Computed values

Calculations on the (100) surface of BaAu [Pnma] (16.5 Å film) with rMS-RPBEl yield a vacuum work function of 1.76 eV.
Calculations on a neutral silicon vacancy defect (next to 2 C and 2 Ge) in ordered Sn0.5Si3.5Ge3C [Imm2, orthorhombic] (32-atom host supercell) with N12 yield a N(E) within ~0.4 eV of E_F of 0.244 states/eV per atom.
With r²SCAN, we obtain for Ca2Ge3InIr4 [P-4m2, tetragonal] an a-axis length of 4.208 Å and a c lattice constant of 10.55 Å.
With HSE, we obtain for IrPt2Sn4(10-11) [R-3m, rhombohedral] (t_film = 10.9 Å) (remark: doubtful: it includes the strain energy of another functional's geometry) a surface energy σ of 0.95 J m⁻².
With rev-vdW-DF2, we obtain for AgAl3Cu3 [P1, triclinic] a N(E) within ~0.4 eV of E_F of 0.297 states/eV per atom.
With r²SCAN, we obtain for a neutral interstitial lithium atom in Ba3ClInS4 [I4/mcm, tetragonal] (36-atom host supercell) a total spin magnetic moment of the cell of 1 μ_B and a largest local magnetic moment (spin contribution) of 0.154 μ_B.
Calculations on a neutral Ge-on-Sr antisite in SrGeN2 [I-42d] (32-atom cell) with r²SCAN yield a computed widest band gap in the vicinity of the Fermi level of 1.909 eV and a computed energy separation between the highest filled and lowest empty states of 1.909 eV.
Calculations on LiPbYb(11-20) [P-6m2, hexagonal] (t_film = 4.8 Å) with r²SCAN yield a vacuum work function of 3.30 eV.
With OFR2, we obtain for SbSn3Y2 [I4_1/amd, tetragonal] a N(E) within ~0.4 eV of E_F of 0.373 states/eV per atom.
With r²SCAN, we obtain for a thin film exposing the (100) face of MnScSi (around 8 Å in thickness, indices relative to the ordered structure's axes, outermost Mn exchanged for V) a magnetization M of 0.87 Bohr magnetons per atom.
With r²SCAN, we obtain for Ba3Pd2Zn4 [C2/m] a N(E) within ~0.2 eV of E_F of 0.639 states/eV per atom.
With r²SCAN, we obtain for Ir7Rh3 [C2/m, monoclinic] a N(E) within ~0.2 eV of E_F of 0.986 states/eV per atom.
With TM, we obtain for CrFe3Sb4 [P-3m1, trigonal] a N(E) within ~0.4 eV of E_F of 1.058 states/eV per atom, a spin polarization near the Fermi level of -41.31 % and a largest local magnetic moment (spin contribution) of 3.017 μ_B.
Calculations on a neutral molybdenum antisite on the tungsten site (site 2 of 2) in ordered W0.75Mo0.25Si2 [P4/mmm, tetragonal] (48-atom simulation cell, with respect to the elemental phases) with GGA-PBEsol yield a defect formation enthalpy ΔH_f of -0.48 eV.
Calculations on SbTe2Ti2 [R-3m, rhombohedral] with rVV10 yield a ΔH_f of -0.49 eV per atom.
With r²SCAN, we obtain for AsIn5N2Sb2(0 1 0) [Cm, monoclinic] (t_film = 4.0 Å) a surface energy σ of 0.36 J m⁻².